- amorphous GaZnO_x (Ga/Zn = 1/2), O atom (bonded to 1 Ga and 2 Zn; 2.00 Å from the defect) at interstitial H (charge -1; as a hydroxyl; nearest metals Ga at 2.3 Å, Ga at 2.5 Å, Ga at 2.5 Å, Zn at 3.0 Å and Zn at 3.5 Å): LAK on r²SCAN geometries (remark: such values missed their lab check; a learned potential made the glass; metals trap two of the electrons, and in HSE06 such forms are almost never as stable as charge +1) oxygen-17 quadrupolar coupling C_Q 4.19 MHz
- orthorhombic MoN (space group No. 62), B_i diffusion, ground state B on a N site with the N kicked out, highest saddle point for in-plane migration in (100), B coordinated by 1 N, host N displaced from lattice sites: r2SCAN (remark: rough, from a coarse k-mesh) relaxation volume ΔV_rel 10.5 Å^3
- vacant O site near the boundary between non-crystalline La2O3 and non-crystalline SiO2, d = 0.5 Å from interface 1 into a-La2O3, first shell 2 La / 1 Si: HSE06 (remark: one site in one model; a nearby site is lower; a lower state of another sort isn't counted; not converged with the cell's size; a lower structure may be missing; this method missed its lab check) effective U for charge state +1 0.95 eV
- gaseous GaCl2(hfac), name: dichloro(hexafluoroacetylacetonato)gallium: G0W0@ωB97X-D3(BJ)//ωB97X-D3(BJ) (remark: not checked against measurements) ionisation energy of occupied level 26, counted from the highest, degenerate levels grouped 25.5 eV, ionisation energy of occupied level 27, counted from the highest, degenerate levels grouped 27.2 eV, ionisation energy of occupied level 28, counted from the highest, degenerate levels grouped 27.4 eV, ionisation energy of occupied level 29, counted from the highest, degenerate levels grouped 28.0 eV, ionisation energy of occupied level 30, counted from the highest, degenerate levels grouped 28.0 eV, ionisation energy of occupied level 31, counted from the highest, degenerate levels grouped 34.1 eV
- SiH3CH3* → SiH2CH3* + H* over Si-terminated CoSi2(111) in the presence of 3.6 CO per nm², 1.12 nm² of surface per periodic cell: harmonic transition-state theory on RPBE//rev-vdW-DF2 (remark: the reactant is unbound in this method, so this means little) log10 of the forward rate constant in s⁻¹ at 200 °C 5.3, log10 of the forward rate constant in s⁻¹ at 300 °C 6.5, log10 of the forward rate constant in s⁻¹ at 400 °C 7.4
- (111) face of bare platinum, ordered monolayer of the alkyne C20H38 (R-C≡CH → RCC* + ½ H2, R = octadecyl): r²SCAN+rVV10 on rev-vdW-DF2 geometries (remark: not checked against measurements; a small difference, which magnifies errors; at one density or more, includes a rearrangement of the surface) ΔE_rxn per additional molecule for a coverage change from 3.75 to 4.28 nm⁻² (exothermic if negative) -2.7 eV, ΔE_rxn per additional molecule for a coverage change from 4.28 to 5.00 nm⁻² (exothermic if negative) -3.0 eV
- polar orthorhombic (Pca21) ZrO2 with Sr on 6.25% of the cation sites and Ta on 12.5% of the cation sites, zero pressure, single Zr26Ta4Sr2O64 SQS realization, uniform (no nucleation or domain walls) switching through the tetragonal phase: r2SCAN (remark: not checked against measurements; the tetragonal structure is distorted) E_reversed − E_initial (dopants fixed in place) -12.9 meV per formula unit, half the switched polarization along c 46.8 μC cm⁻²
- (110) face of bare tantalum, ordered monolayer of the thiol C7H8S (R-SH → RS* + ½ H2, R = benzyl), 3.72 molecules/nm², 2 per cell: optB88-vdW on rev-vdW-DF2 geometries (remark: not checked against measurements; noisy by about 0.05 eV) bare-substrate work function 4.99 eV
- Si2Cl6* → SiCl2SiCl3* + Cl* over Si-terminated NiSi2(111) in the presence of 5.2 CO per nm², 1.15 nm² of surface per periodic cell: rev-vdW-DF2 (remark: this method missed its lab check on clean surfaces' barriers; the surface itself rearranges) Ea from the adsorbed reactant 0.87 eV, transition-state energy referenced to the vapor-phase reactant 0.26 eV, ΔETS relative to the clean surface (gas-phase reference for both) 0.12 eV
- amorphous InGaO_x (In/Ga = 1/5), O atom (bonded to 3 Ga; 3.21 Å from the defect) at an O vacancy with two H 4.2 and 7.2 Å away (charge +2; as one H on metal and a hydroxyl; the missing O was bonded to 3 Ga; the metals nearest to the vacant site are Ga at 1.9 Å, Ga at 2.2 Å, Ga at 2.3 Å, Ga at 3.0 Å and Ga at 3.0 Å): r2SCAN (remark: such values missed their lab check; a learned potential made the glass) oxygen-17 quadrupolar coupling C_Q 4.19 MHz, quadrupole asymmetry parameter η 0.56
- amorphous GaZnO_x (Ga/Zn = 5/1), Zn atom (bonded to 4 O; 3.64 Å from the defect) at interstitial H (charge -1; as a hydroxyl; nearest metals Ga at 2.3 Å, Ga at 2.3 Å, Zn at 3.0 Å, Ga at 3.0 Å and Ga at 3.1 Å): r2SCAN (remark: not checked against measurements; a learned potential made the glass; the structure isn't a minimum in HSE06; metals trap two of the electrons; without the cell's charged background, about 0.2 eV higher per unit of positive charge; with the core hole its sign may differ) Zn 1s XPS binding energy shift (initial-state approximation) referenced to the mean of all Zn sites in the defect-free film 0.40 eV, initial-state ΔBE(Zn 1s) vs. the same atom without the defect 0.13 eV
- amorphous indium gallium zinc oxide with an atomic ratio of In:Ga:Zn = 2:1:3, In atom (bonded to 5 O; to 4 O without the defect; 2.52 Å from the defect) at interstitial H (charge -1; as a hydroxyl; nearest metals In at 2.5 Å, In at 2.5 Å, Zn at 2.9 Å, In at 2.9 Å and Zn at 3.0 Å): r2SCAN (remark: not checked against measurements; a learned potential made the glass; metals trap two of the electrons, and in HSE06 such forms are almost never as stable as charge +1; includes a lasting rearrangement of the glass; without the cell's charged background, about 0.2 eV higher per unit of positive charge; with the core hole its sign may differ) In 1s XPS binding energy shift (initial-state approximation) referenced to the mean of all In sites in the defect-free film -0.12 eV, initial-state ΔBE(In 1s) vs. the same atom without the defect -0.39 eV
- m-HfO2, Ca_Hf–V_O complex, charge +1, spin 1/2, on the O site with 3 Hf at a mean 2.08 Å, about C1 symmetry, nucleus: O with 4 Hf at 2.14 to 2.24 Å, 2.71 Å from the atom with the most spin: PBEsol on HSE06 geometries (remark: this charge is never the stable one) isotropic part of the ¹⁷O hyperfine tensor -1.48 MHz, ¹⁷O dipolar hyperfine coupling T (A∥ = a_iso + 2T) -3.70 MHz, ¹⁷O nuclear quadrupole coupling e²Qq/h -0.78 MHz, site spin magnetisation (Voronoi-cell integration) 0.021 electrons
- amorphous WO3 network, one Ar atom, most stable site in a single supercell, center 3.2 Å from the nearest unperturbed host atom, shortest guest–host distance d(Ar–O) = 3.26 Å: PBE0-D3(BJ) on r²SCAN+rVV10 geometries (remark: not checked against measurements; a learned potential made the glass; bonds of the glass change; its cells are open ones, with large voids; counted from a lower form of the glass) gas insertion energy E_ins (w.r.t. the free gas, negative for binding) -0.24 eV
- freestanding Ga2O3 membrane with (-201) faces and 6 cation layers, taken from the β polymorph (C2/m), p(2×1), on each face 1 O each exchanged for 2 Cl per 45 Å² cell, hkl on a = 12.2, b = 3.0, c = 5.8 Å: r²SCAN+rVV10 (remark: not checked against measurements; the k-mesh can miss a band edge) electron affinity from the bulk CBM, averaged over both surfaces 6.00 eV
- amorphous InGaO_x (In/Ga = 1/1), O atom (bonded to 3 In and 1 Ga; 3.53 Å from the defect) at interstitial H (charge -1; as H on metal; nearest metals Ga at 1.5 Å, Ga at 2.6 Å, Ga at 2.9 Å, In at 2.9 Å and Ga at 3.0 Å): LAK on r²SCAN geometries (remark: such values missed their lab check; a learned potential made the glass; usually not the lowest form at this charge; includes a lasting rearrangement of the glass) oxygen-17 quadrupolar coupling C_Q 3.70 MHz
- amorphous Al2O3/amorphous InGaZnO4 heterostructure, added N atom (bonded to 1 Ga at 1.93 Å, 1 Al at 1.95 Å and 2 In at 2.14 to 2.29 Å; 0.6 Å into the amorphous InGaZnO4 from the interface) at an O vacancy with 2 N in place of 2 O beside it (charge 0; 0.6 Å into the amorphous InGaZnO4 from the interface) in a stack: PBEsol ΔSCF on HSE06 geometries (remark: atoms' shifts narrowly missed their lab check; one small model of the interface; includes a wider rearrangement of the stack) N 1s core-level binding energy referenced to the a-InGaZnO4 VBM (calibrated against one experimental line) 394.99 eV
- oxidative attack of HO2⁻ on the Si–Si bond of the SiF3–SiH3 cluster model of Si in water, 3 extra explicit H2O, [etchant] = 1 M, multistep oxidation pathway: DLPNO-CCSD(T)/CBS//B3LYP-D4 plus ωB97M-V/SMD solvation (remark: this method missed its lab check) Gibbs energy of the fourth transition state relative to the separated reactants (Si-O forms, Si-Si breaks, O-O breaks and H transfer, 25 °C) -24.9 kJ/mol
- amorphous indium gallium zinc oxide with an atomic ratio of In:Ga:Zn = 2:3:1, 12 Zn atoms, defect-free, melt-quenched sample 4: r2SCAN (remark: such values missed their lab check; a learned potential made the glass) mean abs(C_Q) of Zn-67 over all sites 21.2 MHz, magnitude of the ⁶⁷Zn quadrupole coupling constant C_Q averaged over the 9 atoms with 4 O nearest neighbors 21.7 MHz, magnitude of the ⁶⁷Zn quadrupole coupling constant C_Q averaged over the 3 atoms with 5 O nearest neighbors 19.6 MHz
- the aqueous reaction H2O + Ge(OH)(OGeH3)3 → GeH3(OH) + Ge(OH)2(OGeH3)2, undissociated molecules at 1 mol/L in pure water, no explicit solvent: ωB97M-V/C-PCM//B3LYP-D4 (remark: checked against only a few measurements) ΔG of reaction (25 °C) -1.7 kJ/mol
- (001)Si/SiO2 structure (model no. 4), Si atom (bonded to 1 F at 1.57 Å and 3 O at 1.62 to 1.64 Å; bonded to the added F; 3.8 Å into the amorphous SiO2 from the interface) at a Si dangling bond (backed by three O) with added F (charge 0; 4.0 Å into the amorphous SiO2 from the interface) in a stack: HSE06 (remark: one small model of the interface) IAO-derived net atomic charge q(Si) in the ground state 1.90 e
- wurtzite AlN (space group P63mc), Mg on Al's site next to a vacancy of Al, charge -1, spin 3/2, about Cs symmetry, nucleus: Al with 4 N at 1.87 to 1.89 Å, 3.74 Å from the atom with the most spin, mean of 2 alike: r²SCAN on HSE06 geometries e²qQ/h of ²⁷Al -3.28 MHz, site spin magnetisation (Voronoi-cell integration) -0.002 electrons
- GaN, Ca_Ga–Be_i complex, charge +1, C1 but nearly Cs symmetry, local vibrational mode: the 4th highest of 9 found about its light atoms, in a phonon gap: r2SCAN (remark: its lab check passed, but had no case like this; further local modes may be missing) harm. freq. 524 cm^-1
- bare (1-102) surface of α-Al2O3, surface Al atom (bonded to 5 O, and to S of the adsorbate; 0.2 Å below the adsorbate-free surface's top heavy atom) beside intact adsorbed EtSH, adsorption density 0.82 nm⁻²: PBEsol ΔSCF on r²SCAN+rVV10 geometries (remark: its lab check passed, but had no case like this; its calibration, in a metal, may not carry over; at best metastable, as a reacted form is lower) BE(Al 2p3/2) relative to E_vac of the surface prior to adsorption (single-line experimental calibration) 78.93 eV
- molybdenite (MoS2) (space group No. 194), Cl_S–N_S complex, 2H polytype, at the measured lattice, charge -1, Cs symmetry, local vibrational mode: the 2nd highest of 4: HSE06 harm. freq. 578 cm^-1
- amorphous indium gallium zinc oxide with an atomic ratio of In:Ga:Zn = 1:3:2, Zn atom (bonded to 3 O; to 4 O without the defect; 1.89 Å from the defect) at an O vacancy (charge 0; the missing O was bonded to 2 Ga and 1 Zn; nearest metals Ga at 1.5 Å, Ga at 1.6 Å, Zn at 1.9 Å, Ga at 3.5 Å and Zn at 3.5 Å): r2SCAN (remark: such values missed their lab check; a learned potential made the glass) ⁶⁷Zn C_Q 27.3 MHz, quadrupole asymmetry parameter η 0.67
- seventh transition state in the aqueous cleavage of the Si-O bond of Si(NH2)2(OH)-OSiH3 (a cluster model of silicon oxynitride) by H3PO4 with H3O⁺, 3 further explicit waters, etchant at 1 mol/L, its parts already together, associative path; at this point: H transfer: ωB97M-V/SMD//B3LYP-D4 Wiberg bond index (WBI) for the Si-O bond to the departing group 0.47, intrinsic atomic orbital (IAO) charge on the Si center 1.80 e, IAO charge on the leaving O -0.91 e
- bixbyite Sc2O3, La_Sc–V_Sc complex, in the lowest-energy configuration along its migration path: PBEsol (remark: a rival form or path lies close; not checked against measurements) lowest eigenvalue of the elastic dipole tensor in charge state -3, with the Fermi level at the VBM (positive for lattice expansion) 18.6 eV, median eigenvalue of Pij for q = -3 and EF = Ev (positive = lattice expansion) 28.8 eV, highest elastic dipole principal value for the defect with charge -3, Fermi level at the top of the valence band (expansion positive) 30.3 eV
- monoclinic ZrO2 (space group No. 14), Se_O center, O site type: 4 × Zr at mean 2.21 Å, spin polarization 0 μB at q = +6 and 1 μB at q = +5, metastable minimum used for q = +6: DD-r²SCAN (remark: it has rearranged away from the named sites; one charge is never the lowest (negative U); an unsure charge correction; other motions may carry the capture; the carrier changes its orbital on the way; one vibration describes it poorly; such barriers missed their lab check, and real ones can be far lower) ΔEb for e⁻ capture (Marcus), initial charge state +6 0.48 eV
- third transition state in the aqueous cleavage of the Ge-Si bond of GeH(OH)2-SiH3 (a cluster model of SiGe) by water (helped by NH3), 3 further explicit waters, etchant at 1 mol/L, associative path; at this point: H transfer: B3LYP-D4/C-PCM interatomic distance r(Ge-Si) for the bond to the departing group 4.169 angstrom, absolute value of the imaginary frequency 1133 cm^-1
- Ni(CH2CHCH2)2* → Ni(CH2CHCH2)(CH2CHCH)* + H* on Ni/Si-terminated NiSi(111) with 2.6 preadsorbed N(CH3)2 per nm², 1.16 nm² of surface per periodic cell: harmonic transition-state theory on RPBE//rev-vdW-DF2 (remark: the layer rearranges into a higher form than its reference, and a lower one may exist; any barrier to entering the layer is left out; may be too fast, as any rise to the separated fragments isn't counted) log10 of the reactive sticking coefficient at 300 °C, neglecting site blocking by the layer -19.8
- dimerized Ge(100) (2×1) fully covered by OH/H pairs, one per dimer, with the OH groups in line along one side of the row, surface O atom (bonded to Ge, and to Si of the adsorbate; 0.1 Å above the adsorbate-free surface's top heavy atom) beside the adsorbed product of the step O-H* + SiH2Cl2 → O-SiH2Cl* + HCl, adsorption density 0.78 nm⁻²: HSE06 ΔSCF on r²SCAN+rVV10 geometries (remark: its lab check passed, but had no case like this; the product may have lower forms) BE(O 1s) relative to E_vac of the surface prior to adsorption (single-line experimental calibration) 535.84 eV